Calculations on Mo2CrGa in Ama2 with r2SCAN+SOC yield a magnetocrystalline anisotropy coefficient of 0.37 MJ/m³ and an E_MAE of 0.13 meV per magnetic atom.
With GW (G0W0 from r2SCAN), we obtain for barium lanthanum aluminum oxide (BaLaAlO4) in P2_12_12_1 a calculated band gap Eg of 6.8 eV.
With r2SCAN+SOC, we obtain for manganese gold telluride (MnAuTe2) in R-3m an orbital moment μL of Te for spins parallel to the c axis of 0.052 Bohr magnetons, a Mn orbital moment for magnetization along the a axis of 0.027 Bohr magnetons and a Te orbital moment for magnetization along the a axis of 0.015 Bohr magnetons.
With r2SCAN meta-GGA, we obtain for lanthanum niobium silicide (LaNbSi) in P4/nmm a ΔHf of -0.6 eV per atom.
With r2SCAN+rVV10, we obtain for gold indium telluride (AuIn5Te8) in P-42m a principal EFG component Vzz at the Au site of 0.89 ×10²¹ V/m², an Au-site field-gradient asymmetry parameter of 0.00, a size of the Au NMR quadrupolar coupling CQ of 11.8 MHz and a highest nuclear quadrupole resonance frequency of gold of 5.92 MHz.
With r2SCAN meta-GGA, we obtain for strontium copper gold arsenide (Sr2Cu3AuAs4) in P-4m2 a principal EFG component Vzz at the Au site of -0.67 ×10²¹ V/m² and an Au-site field-gradient asymmetry parameter of 0.00.
Calculations on 1L-MgAl2Se4/1L-SnS with r2SCAN+rVV10 with HSE06 band edges (remark: this method failed a lab check: barrier for holes) yield a ΔEv (bottom layer relative to the top layer) of 0.348 eV.
Calculations on La3Ni2Pt2Ge4 in Immm with r2SCAN meta-GGA yield a principal EFG component Vzz at the Pt site of 42.2 ×10²¹ V/m² and a Pt-site field-gradient asymmetry parameter of 0.32.